DFT (r2SCAN) gives a Zn atom (with a share of the trapped electrons; neighbours O at 2.02, 2.03 and 2.24 Å; nearest metal Zn at 2.45 Å; 3.75 Å from the defect) at interstitial H (charge -1; as a hydroxyl; nearest metals Ga at 2.4 Å, Zn at 2.6 Å, Zn at 2.7 Å, Zn at 2.8 Å and Zn at 2.8 Å) in Ga-Zn-O in the amorphous phase (Ga:Zn at. ratio 1:5) (remark: not checked against measurements; a learned potential made the glass; metals trap two of the electrons, and in HSE06 such forms are almost never as stable as charge +1; includes a lasting rearrangement of the glass; without the cell's charged background, about 0.2 eV higher per unit of positive charge; with the core hole its sign may differ) an initial-state ΔBE(Zn 1s) vs. the Zn mean in the defect-free film of 0.52 eV and a change in the atom's initial-state Zn 1s binding energy on introducing the defect of 0.39 eV.

DFT (r2SCAN) predicts that a Zn atom (bonded to 4 O; 3.22 Å from the defect) at an O vacancy holding one H (charge -1; as H on metal; the missing O was bonded to 1 In and 3 Zn; nearest metals Zn at 1.8 Å, Zn at 2.0 Å, Zn at 2.2 Å, In at 2.7 Å and Zn at 3.0 Å) in In-Zn-O in the amorphous phase (In:Zn at. ratio 1:5) (remark: not checked against measurements; a learned potential made the glass; it may ionize in a larger cell; metals trap two of the electrons, and in HSE06 such forms are almost never as stable as charge +1; includes a lasting rearrangement of the glass; without the cell's charged background, about 0.2 eV higher per unit of positive charge; with the core hole its sign may differ) has an initial-state ΔBE(Zn 1s) vs. the Zn mean in the defect-free film of 0.15 eV and a change in the atom's initial-state Zn 1s binding energy on introducing the defect of -0.04 eV.